DFT results

## In4Al3GaS6Se2, sheet
TPSS results
remark: doubtful: it includes the strain energy of another functional's geometry
enthalpy of mixing from the two-dimensional end members In2Ga2S3Se and In2Al2S3Se of the same structure type: 5.495 meV/atom